Calculated properties

Formula & Symmetry & System & Functional & Remark & Result & observed \\
\hline
ordered Ga₀.₅Al₀.₅Sb & #160 & - & DFT-r2SCAN & - & volumetric mass density 4.834 g/cm3; ⟨dNN⟩ 2.664 Å; unit-cell edge length a 4.356 Å; unit-cell edge length c 21.33 Å; average Sb-site bond length (4 nearest neighbors) 2.667 Å & - \\
cubic perovskite KNiF₃ & - & +1.5% equibiaxial strain in (001) & DFT-PBE & not the ground state & volumetric mass density 3.735 g/cm3; ⟨dNN⟩ 2.210 Å; smallest first-neighbour distance of nickel 2.016 Å; distance from nickel to the furthest atom in its first coordination sphere 2.065 Å; strain perpendicular to the (001) plane -0.907 % & unstrained KNiF3 (perovskite, Pm-3m): density 3.99 g/cm³ \\
CdMn₂O₃ & #12 & non-spin-polarized & DFT-PBEsol & - & volumetric mass density 7.422 g/cm3; ⟨dNN⟩ 2.027 Å & - \\
In₃GaNAs₃ & #25 & - & DFT-PBEsol & - & volumetric mass density 5.856 g/cm3; ⟨dNN⟩ 2.415 Å; unit-cell edge length a 4.040 Å; b 4.044 Å; unit-cell edge length c 11.33 Å; average N-site bond length (4 nearest neighbors) 2.270 Å & - \\